{"formula": "α-cristobalite SiO2(101) with 4.9 single silanols per nm²", "case": "recoil ejection of O from the surface, one trajectory with 12.07 eV imparted along the outward normal to O lying 1.50 Å below the uppermost atom and held to the surface by 2 O-Si bonds, 1.63 nm² surface cell at 0 K", "xc": "r2SCAN molecular dynamics", "O restoring force (t = 74.07 fs) [eV/Å]": 0.17, "O restoring force (t = 98.07 fs) [eV/Å]": 0.07}